Simulation summary

Task: estimate the r2SCAN+rVV10 result for a randomly mixed alloy of Hf0.481Ti0.519Se2 [P-3m1].
Answer: average Hf–Se nearest-neighbor distance 2.65 angstrom and average Ti–Se nearest-neighbor distance 2.57 angstrom

Task: estimate the DFT (r2SCAN) result for the (130) V4Si2C surface [Pbam] (V termination above V and V).
Answer: Δz of surface V (positive away from the slab center) -0.05 angstrom